Computed values

Calculations on Hf2MoPd (#123) with r²SCAN yield a permittivity at 633 nm (ε1) of 2.8 and a permittivity at 633 nm (ε2) of 22.